crystal & system & functional & remark & result \\
\hline
hydroxylated rutile SnO$_2$(110) (4.7 terminal OH nm⁻², 4.7 bridging OH nm⁻²) & reaction O-H* + SiMe3(NMe2) → O-SiMe3* + HNMe2 (first ligand exchange), slab model with a 1.29 nm² lateral cell & rev-vdW-DF2//r2SCAN+rVV10 & r2SCAN+rVV10 missed its lab check on barriers; a barrierless path may exist; a higher saddle may lie on the way; a lower path may exist; sensitive to the slab's thickness; the saddle covers only a later part of the step; the saddle covers only part of the step & activation energy of the reverse reaction starting from the adsorbed products 0.83 eV \\
hydroxylated α-cristobalite SiO$_2$(101) surface with a single-silanol density of 4.9 OH/nm² & etch step (*NH)2(*O)SiF + HF(g) + NH3(g) → (*NH)(*O)SiF2···*NH2 + NH3(g) (HF adding across the Si-N back bond, with NH3 as the proton's relay; NH in place of two of the site's O neighbours), periodic surface cell, 1.63 nm² in area & rev-vdW-DF2//r2SCAN+rVV10 & r2SCAN+rVV10 missed its lab check on barriers; a higher saddle may lie on the way; the saddle covers only a later part of the step; the saddle covers only part of the step & E$_a$,rev (from the adsorbed products) 0.16 eV \\
a Ge dangling bond (backed by two Ge and one O) near the interface of HfO2 on Ge(001) & 0.4 Å into the Ge from interface 2, the lower (001) face of Ge against HfO2, total charge 0, reaction: Ge• + H2O → Ge-OH + H & RPBE & one path at one site in one model; the released atom ends up bonded, not free; may include a change elsewhere in the stack; the climb out of an intermediate well exceeds this barrier; more than one step, with one saddle converged; not checked against measurements & reverse energy barrier 0.21 eV \\
β-Si$_3$N$_4$(0001) with a mixed termination of 6.0 NH and 6.0 Cl per nm² & etch step (*N)2SiCl2 + HCl(g) → (*N)SiCl3 + *NH (HCl breaking the Si-N back bond; once the site has reacted with 1 HCl; the site also has a dative bond to *NH2), simulation box with 1.50 nm² in-plane area & HSE06-D3(BJ)//r2SCAN+rVV10 with a ωB97M-V cluster correction & r2SCAN+rVV10 missed its lab check on barriers; a barrierless path may exist; a higher saddle may lie on the way; includes the relief of any strain from the step before; other bonds change too; the saddle covers only a later part of the step; the saddle covers only part of the step & reverse activation barrier 3.30 eV \\
unsaturated bond on a Ga atom bonded to three N atoms, close to the interface of SiO$_2$ on the polar faces of GaN & 0.7 Å into the GaN from interface 1, the Ga face, (0001), of GaN against SiO2, total charge 0, reaction: among the atoms of Ga• + HF, a step that breaks N-Ga, Ga-F and O-H and forms Ga-H, Ga-F and Ga-O & LC-ωPBE & one path at one site in one model; a more direct path may be much lower; the climb out of an intermediate well exceeds this barrier; more than one step, with one saddle converged; not checked against measurements & reverse energy barrier 0.68 eV \\
Si$_{0.75}$Ge$_{0.25}$(110)/SiO$_2$ interface with Si$_{0.75}$Ge$_{0.25}$ pseudomorphically strained to Si & Si dangling bond (backed by three Si, a centre of the Pb family) near the interface, 0.7 Å into the Si0.75Ge0.25 from interface 2, total charge 0, reaction: Si-H + HF → Si-F + H2 & DFT (r2SCAN) & one path at one site in one model; an end point may not be fully relaxed; the products have a lower arrangement; not checked against measurements & reverse energy barrier 1.22 eV; reaction energy (negative = exothermic) 0.09 eV \\
regular O atom near the interface of amorphous SiO2 on rutile SnO2(101) & 0.3 Å into the rutile SnO2 from interface 1, total charge +1, reaction: O-H → H on another O, sought towards the channel's middle & DFT (r2SCAN) & one path at one site in one model; not checked against measurements & reverse energy barrier 1.18 eV \\
Cl-covered Si(001)-2×1, strained by −1.5% in its plane & reaction C (second layer) + Si (top layer) → C (top layer) + Si (second layer) (direct exchange between the top two layers; the two bonded atoms swap places directly, with no adatom or vacancy to help), 2.29 nm² cell & RPBE//r2SCAN+rVV10 & not checked against measurements & E$_a$,rev (largest minimum-to-saddle rise) 2.07 eV \\
an O vacancy near the interface of monoclinic HfO2(001) on amorphous SiO2 & 6.0 Å into the amorphous SiO2 from interface 1, total charge 0, reaction: Si-Si + HCl → Si-Cl + H-Si & r2SCAN+rVV10 & one path at one site in one model; not checked against measurements & reverse energy barrier 1.93 eV \\
otherwise clean germanium (001)-(2×1) surface & reaction NH2* → NH* + H* (decomposition of an adsorbed fragment; the group's H moves to a surface Ge atom that is two bonds from its site, and its N atom bonds to a surface Ge atom that is bonded to its site) at neighbouring atoms of two dimers in one row (Ge-NH2 and Ge-H), slab model with a 2.56 nm² lateral cell & RPBE//r2SCAN+rVV10 & r2SCAN+rVV10 missed its lab check on barriers; a spin crossing wasn't calculated; a state with two lone dangling bonds may have a lower, spin-polarized form; its electronic state is in doubt; may be too high, as neighbouring dimers tilt alike at a saddle & barrier for the reverse reaction 0.73 eV \\
(2×1)-reconstructed Si$_{0.5}$Ge$_{0.5}$(100) surface with each dimer atom terminated by one hydrogen atom & etch step (*GeH)(*Si)2SiH + Cl2(g) → (*Si)2SiHCl + *GeHCl (Cl2 breaking the Si-Ge dimer bond), attack on the 2.46 Å bond of Si, initial distances to H, Si, Si and Ge of 1.49, 2.35, 2.36 and 2.46 Å respectively, 1.22 nm² slab cell & HSE06-D3(BJ)//r2SCAN+rVV10 with a ωB97M-V cluster correction & r2SCAN+rVV10 missed its lab check on barriers; a lower path may exist; for an etchant aimed at that atom, though a free one may go elsewhere; one random arrangement of the alloy; the molecule's second half may instead land elsewhere or escape & reverse activation barrier 4.00 eV \\
a regular Hf-O bond near the interface of HfO2/nitrided SiO2 on Si(001) & 1.1 Å into the amorphous SiO2 from interface 2, the first interface of SiO2 with HfO2, total charge 0, reaction: Hf-O + HF → Hf-F + H-O & DFT (r2SCAN) & one path at one site in one model; may include a change elsewhere in the stack; the end is hardly a minimum; no saddle lies above both ends; not checked against measurements & reverse energy barrier 0.00 eV \\
As DB (backed by 2 Ga + 1 In) near the Al$_2$O$_3$/In$_{0.5}$Ga$_{0.5}$As(110) interface & 1.1 Å into the In0.5Ga0.5As from interface 2, the lower (110) face of In0.5Ga0.5As against Al2O3, total charge -1, reaction: As-H + H in a bond of the channel → bare As + H2 & HISS & one path at one site in one model; the bonds that change differ from those named; the products have a lower arrangement; not checked against measurements & reverse energy barrier 1.72 eV \\
O₂Si≡Si• centre near the SiO$_2$/Si(111) interface & 1.4 Å into the amorphous SiO2 from interface 1, total charge 0, reaction: Si• + H2O → Si-OH + H & hybrid DFT (HSE06) & one path at one site in one model; the bonds that change differ from those named; the released atom ends up bonded, not free; an end point may not be fully relaxed; the path dips below its end; only one step of a longer route, starting from an intermediate; not checked against measurements & reverse energy barrier 0.64 eV \\
Si(100)-(2×1):NH$_2$,H (1 NH$_2$ + 1 H per dimer, all NH$_2$ on one side of the row) & reaction N-H* + SiH2(NEt2)2 → N-SiH2(NEt2)* + HNEt2 (first ligand exchange), simulation box cross-sectional area: 1.18 nm2 & RPBE//r2SCAN+rVV10 & r2SCAN+rVV10 missed its lab check on barriers; a higher saddle may lie on the way; crowded by its periodic images; the by-product is still bonded & E$_a$,rev (from adsorbed products) 0.32 eV \\
alpha-Al$_2$O$_3$(0001) bearing 5.1 terminal OH/nm² and 5.1 bridging OH/nm² & etch step *Al + *OH + HCl(g) → *Al-Cl + H2O(g) (HCl turning OH into H2O), simulation box with 1.37 nm² in-plane area & r2SCAN+rVV10 & not checked against measurements; a barrierless path may exist; a higher saddle may lie on the way; the saddle covers only a later part of the step; the saddle covers only part of the step & reverse barrier height measured from the adsorbed product state 0.45 eV \\
clean RuO$_2$(110) & etch step *OH + *OH → *O + H2O(g) (H2O forming from OH and a neighbouring OH; once the site has reacted with 2 HF), periodic surface cell, 1.18 nm² in area & rev-vdW-DF2//r2SCAN+rVV10 & not checked against measurements; its electronic state is in doubt; other bonds change too; r2SCAN+rVV10's magnetism here may be an artefact; the initial surface may have a lower form & E$_a$,rev (from the adsorbed products) 1.27 eV \\
(OH + H)/AlN(10$\bar{1}$0) (1 OH per top Al site, 1 H per top N site) & etch step *Al + *NH + HF(g) + HF(g) → *Al-F + *NH-H + HF(g) (HF splitting its H-F bond over Al and NH, with a second HF as the proton's relay), simulation box with 0.93 nm² in-plane area & r2SCAN+rVV10 & not checked against measurements; a higher saddle may lie on the way; other bonds change too; the saddle covers only a later part of the step; the saddle covers only part of the step; the surface is metastable, as it has a lower form & reverse barrier height measured from the adsorbed product state 0.07 eV \\